Computed values

r²SCAN+rVV10 predicts that a defect chalcopyrite CdAl2Te4(101) slab has a surface formation energy of 0.57 J m-2.